Computed values

Within PBEsol, the band of the O-H stretch of OH bonded to Hf (the 2nd highest in wavenumber of 3 such; one mode per cell) at the reacting site before the step Hf-O-H* + SiCl4 → Hf-O-SiCl3* + HCl (earlier: HfCl4 binds at O-H and loses Cl as HCl, then H2O replaces the grafted group's Cl with OH, releasing HCl (three times)) on low-cristobalite SiO₂(101) (single-silanol coverage: 4.9 nm⁻²) (1.6 nm² surface cell) (remark: such values missed their lab check in r2SCAN+rVV10) is found to have a harmonic wavenumber of 3752 cm-1.

Within PBEsol, the band of the twist of CH2 bonded to two C (one mode per cell) at the reacting site after the step Si-H* + Si(nPr)(OMe)3 → Si-Si(nPr)(OMe)2* + MeOH on Si(100)-(2×1), with one H on each dimer atom (1.2 nm² cell) (remark: the product may have lower forms) is found to have a harmonic wavenumber of 1264 cm-1.